Computed values

tetragonal barium metatitanate (P4mm), zinc substitutional on titanium by r2SCAN (remark: the perfect host is probably unstable at 0 K) => off-centre displacement of the Zn atom at charge 0 0.30 Å